DFT results

| formula | symmetry | case | functional | mean O 1s binding energy with a core hole [eV] | range of the O 1s binding energies over the sites [eV] |
|---|---|---|---|---|---|
| Li4Al3NbO8 | R3m | element: O | r2SCAN, with a core hole | 531.08 | 0.64 |